Calculated properties

Calculations on gaseous CHFI (name: fluoroiodomethyl radical) with B2GP-PLYP-D3(BJ)//ωB97X-D3(BJ) (remark: not checked against measurements) yield an ionization energy without geometry relaxation of 8.60 eV, an electron affinity at the fixed neutral geometry of 0.34 eV, an EA_adiab of 1.47 eV and a vertical detachment energy (VDE) of the anion of 2.58 eV.

With PBE0-D3(BJ)//ωB97X-D3(BJ), we obtain for gaseous Pt(MeCp)Me2 (name: dimethyl(methylcyclopentadienyl)platinum) (remark: not checked against measurements) an ionization energy without geometry relaxation of 6.88 eV, an adiabatic ionisation potential (AIP) of 6.65 eV, an electron affinity at the fixed neutral geometry of 1.04 eV, an EA_adiab of 1.50 eV and a vertical detachment energy (VDE) of the anion of 2.10 eV.

With B2GP-PLYP-D3(BJ)//ωB97X-D3(BJ), we obtain for gaseous Ru(allyl)Br (name: (allyl)bromoruthenium) (remark: not checked against measurements) an ionization energy without geometry relaxation of 8.25 eV, an electron affinity at the fixed neutral geometry of 1.77 eV, an EA_adiab of 1.88 eV and a vertical detachment energy (VDE) of the anion of 1.95 eV.

Calculations on gaseous AlCl3(PMe3) (name: trichloro(trimethylphosphine)aluminium) with r2SCAN-D4//ωB97X-D3(BJ) (remark: not checked against measurements) yield an ionization energy without geometry relaxation of 9.45 eV and an adiabatic ionisation potential (AIP) of 8.86 eV.

With r2SCAN-D4//ωB97X-D3(BJ), we obtain for gaseous Al(C5Me5)Me2 (name: dimethyl(pentamethylcyclopentadienyl)aluminium) (remark: not checked against measurements) an ionization energy without geometry relaxation of 6.93 eV and an adiabatic ionisation potential (AIP) of 6.71 eV.

With r2SCAN-D4//ωB97X-D3(BJ), we obtain for gaseous HfMeCl2 (name: dichloro(methyl)hafnium) (remark: not checked against measurements) an ionization energy without geometry relaxation of 7.74 eV, an adiabatic ionisation potential (AIP) of 7.24 eV, an electron affinity at the fixed neutral geometry of 0.84 eV, an EA_adiab of 0.85 eV and a vertical detachment energy (VDE) of the anion of 0.95 eV.

Calculations on gaseous NiMe2 (name: dimethylnickel) with ωB97M-V//ωB97X-D3(BJ) (remark: not checked against measurements; a ground state's spin is unsure; spin-contaminated) yield an ionization energy without geometry relaxation of 8.77 eV.

Calculations on gaseous BCl2(SMe) (name: dichloro(methanethiolato)borane) with B2GP-PLYP-D3(BJ)//ωB97X-D3(BJ) (remark: not checked against measurements) yield an ionization energy without geometry relaxation of 9.87 eV, an adiabatic ionisation potential (AIP) of 9.52 eV, an EA_adiab of 0.10 eV and a vertical detachment energy (VDE) of the anion of 1.57 eV.

Calculations on gaseous AlMeBr2 (name: dibromo(methyl)aluminium) with r2SCAN-D4//ωB97X-D3(BJ) (remark: this method's mean absolute error is over its lab check's limit) yield an ionization energy without geometry relaxation of 10.11 eV.

With CCSD(T)//ωB97X-D3(BJ), we obtain for gaseous MeSH (name: methanethiol) an ionization energy without geometry relaxation of 9.48 eV and an adiabatic ionisation potential (AIP) of 9.40 eV.

With PBE0-D3(BJ)//ωB97X-D3(BJ), we obtain for gaseous MoO2MeCl (name: chloro(methyl)dioxomolybdenum) (remark: not checked against measurements) an ionization energy without geometry relaxation of 11.27 eV, an adiabatic ionization energy (AIE) including structural rearrangement of the cation of 9.28 eV, an electron affinity at the fixed neutral geometry of 1.52 eV, an EA_adiab of 2.12 eV and a vertical detachment energy (VDE) of the anion of 2.61 eV.

Calculations on gaseous SiF2 (name: silicon difluoride) with ωB97M-V//ωB97X-D3(BJ) yield an ionization energy without geometry relaxation of 11.18 eV, an adiabatic ionisation potential (AIP) of 10.79 eV and an EA_adiab of 0.20 eV.

With CCSD(T)//ωB97X-D3(BJ), we obtain for gaseous In(OEt) (name: ethoxoindium) (remark: not checked against measurements) an ionization energy without geometry relaxation of 8.72 eV, an adiabatic ionisation potential (AIP) of 8.34 eV, an EA_adiab of 0.17 eV and a vertical detachment energy (VDE) of the anion of 0.23 eV.

With PBE0-D3(BJ)//ωB97X-D3(BJ), we obtain for gaseous SbHMe2 (name: hydridodimethylantimony) (remark: not checked against measurements) an ionization energy without geometry relaxation of 8.68 eV and an adiabatic ionisation potential (AIP) of 8.16 eV.

Calculations on gaseous AsOBr (name: bromooxoarsenic) with ωB97M-V//ωB97X-D3(BJ) (remark: not checked against measurements) yield an ionization energy without geometry relaxation of 10.59 eV, an adiabatic ionisation potential (AIP) of 10.41 eV, an electron affinity at the fixed neutral geometry of 1.54 eV, an EA_adiab of 1.83 eV and a vertical detachment energy (VDE) of the anion of 2.07 eV.

Calculations on gaseous Si(O)H (name: hydridooxosilicon) with CCSD(T)//ωB97X-D3(BJ) (remark: not checked against measurements) yield an ionization energy without geometry relaxation of 9.60 eV, an adiabatic ionization energy (AIE) including structural rearrangement of the cation of 6.27 eV, an electron affinity at the fixed neutral geometry of 1.77 eV, an EA_adiab of 2.02 eV and a vertical detachment energy (VDE) of the anion of 2.14 eV.

Calculations on gaseous Sn(OH)(Me-amd) (name: (N,N'-dimethylacetamidinato)(hydroxo)tin) with PBE0-D3(BJ)//ωB97X-D3(BJ) (remark: not checked against measurements) yield an ionization energy without geometry relaxation of 7.79 eV, an adiabatic ionisation potential (AIP) of 7.30 eV, an EA (adiabatic, to the rearranged anion) of 0.25 eV and a vertical electron detachment energy of the rearranged anion of 1.31 eV.

With r2SCAN-D4//ωB97X-D3(BJ), we obtain for gaseous SnMe3(SiCl3) (name: trimethyl(trichlorosilyl)tin) (remark: not checked against measurements) an ionization energy without geometry relaxation of 9.01 eV, an adiabatic ionisation potential (AIP) of 8.32 eV, an EA_adiab of 0.69 eV and a vertical detachment energy (VDE) of the anion of 1.95 eV.

Calculations on gaseous SiCpF (name: (cyclopentadienyl)fluorosilicon) with B2GP-PLYP-D3(BJ)//ωB97X-D3(BJ) (remark: not checked against measurements) yield an ionization energy without geometry relaxation of 9.08 eV and an adiabatic ionisation potential (AIP) of 8.29 eV.

With ωB97M-V//ωB97X-D3(BJ), we obtain for gaseous Hf(vinyl)(OMe)3 (name: trimethoxo(vinyl)hafnium) (remark: not checked against measurements) an ionization energy without geometry relaxation of 9.31 eV and an adiabatic ionisation potential (AIP) of 8.21 eV.

With B2GP-PLYP-D3(BJ)//ωB97X-D3(BJ), we obtain for gaseous CH3CF3 (name: 1,1,1-trifluoroethane) an ionization energy without geometry relaxation of 13.82 eV and an adiabatic ionisation potential (AIP) of 12.31 eV.

With CCSD(T)//ωB97X-D3(BJ), we obtain for gaseous Se(vinyl) (name: vinylselenium) (remark: not checked against measurements) an ionization energy without geometry relaxation of 8.74 eV, an electron affinity at the fixed neutral geometry of 2.01 eV, an EA_adiab of 2.08 eV and a vertical detachment energy (VDE) of the anion of 2.09 eV.

Calculations on gaseous SiCl2(NCMe) (name: (acetonitrile)dichlorosilicon) with r2SCAN-D4//ωB97X-D3(BJ) (remark: not checked against measurements) yield an ionization energy without geometry relaxation of 8.01 eV, an adiabatic ionisation potential (AIP) of 7.09 eV, an AEA (anion consists of loosely bound fragments) of 1.37 eV and a VDE (anion optimizes to a loose complex of fragments) of 2.07 eV.

With B2GP-PLYP-D3(BJ)//ωB97X-D3(BJ), we obtain for gaseous IrF3(NH2) (name: amidotrifluoroiridium) (remark: not checked against measurements) an ionization energy without geometry relaxation of 10.56 eV, an electron affinity at the fixed neutral geometry of 3.05 eV, an EA_adiab of 3.36 eV and a vertical detachment energy (VDE) of the anion of 3.66 eV.

With PBE0-D3(BJ)//ωB97X-D3(BJ), we obtain for gaseous SeOF (name: fluorooxoselenium) (remark: not checked against measurements) an ionization energy without geometry relaxation of 10.15 eV, an adiabatic ionisation potential (AIP) of 10.00 eV, an electron affinity at the fixed neutral geometry of 1.41 eV and a vertical detachment energy (VDE) of the anion of 1.84 eV.

Calculations on gaseous SiMe4 (name: tetramethylsilane) with ωB97M-V//ωB97X-D3(BJ) (remark: not checked against measurements) yield an ionization energy without geometry relaxation of 10.40 eV and an adiabatic ionisation potential (AIP) of 9.32 eV.

Calculations on gaseous SnMe(NH2)2 (name: diamido(methyl)tin) with PBE0-D3(BJ)//ωB97X-D3(BJ) (remark: not checked against measurements) yield an ionization energy without geometry relaxation of 7.13 eV, an adiabatic ionisation potential (AIP) of 6.31 eV, an electron affinity at the fixed neutral geometry of 1.02 eV, an EA_adiab of 1.68 eV and a vertical detachment energy (VDE) of the anion of 2.39 eV.

With B2GP-PLYP-D3(BJ)//ωB97X-D3(BJ), we obtain for gaseous AlMe2(NH3) (name: amminedimethylaluminium) (remark: not checked against measurements) an ionization energy without geometry relaxation of 5.82 eV, an adiabatic ionisation potential (AIP) of 4.84 eV, an electron affinity at the fixed neutral geometry of 0.12 eV, an EA_adiab of 0.23 eV and a vertical detachment energy (VDE) of the anion of 0.42 eV.

Calculations on gaseous GaOF (name: fluorooxogallium) with CCSD(T)//ωB97X-D3(BJ) (remark: not checked against measurements) yield an ionization energy without geometry relaxation of 10.98 eV, an adiabatic ionisation potential (AIP) of 10.74 eV, an electron affinity at the fixed neutral geometry of 0.89 eV, an EA_adiab of 1.67 eV and a vertical detachment energy (VDE) of the anion of 2.61 eV.

Calculations on gaseous P(vinyl) (name: vinylphosphorus) with PBE0-D3(BJ)//ωB97X-D3(BJ) (remark: not checked against measurements) yield an ionization energy without geometry relaxation of 9.42 eV, an adiabatic ionization energy (AIE) including structural rearrangement of the cation of 8.76 eV, an EA (adiabatic, to the rearranged anion) of 0.82 eV and a vertical electron detachment energy of the rearranged anion of 1.07 eV.

With r2SCAN-D4//ωB97X-D3(BJ), we obtain for gaseous Mo(OMe)3 (name: trimethoxomolybdenum) (remark: not checked against measurements) an ionization energy without geometry relaxation of 7.42 eV, an electron affinity at the fixed neutral geometry of 0.21 eV, an EA_adiab of 0.33 eV and a vertical detachment energy (VDE) of the anion of 0.39 eV.

Calculations on gaseous Te(vinyl)2 (name: divinyltellurium) with CCSD(T)//ωB97X-D3(BJ) (remark: not checked against measurements) yield an ionization energy without geometry relaxation of 7.83 eV and an adiabatic ionisation potential (AIP) of 7.69 eV.